Mn3N (P6_322) was studied in r2SCAN meta-GGA, where its energy of formation equals -0.33 eV per atom. Measurements on Mn3N (phase not stated) find a formation enthalpy of -31.2 kcal/mol (298 K).

Within r2SCAN meta-GGA, ScTiSn (I4/mmm) is found to have an energy of formation of -0.57 eV per atom.